First-principles data

We ran AM05 on Ag2FBr (space group Amm2) (at 12 GPa) and found that its volume is 16.1 Å³ per atom.